Computed values

cubic Y2O3 (space group Ia-3, #206), V_Y center, charge 0, spin 1/2, on the Y site with 6 O at a mean 2.28 Å, about C2 symmetry, nucleus: Y with 6 O at 2.16 to 2.57 Å, 2.57 Å from the atom with the most spin, mean of 2 alike
functional: DD-PBE0 on HSE06 geometries
net unpaired spin inside the atomic Voronoi polyhedron: -0.001 electrons

diamond cubic Si (space group Fd-3m), Cd on Si's site, charge +1, spin 3/2, about Td symmetry, nucleus: Si with 4 Si at 2.35 to 2.36 Å, 9.73 Å from the atom with the most spin, mean of 12 alike
functional: HSE06
net unpaired spin inside the atomic Voronoi polyhedron: 0.009 electrons
Np↑ − Np↓ in the atom's PAW sphere: 0.004 electrons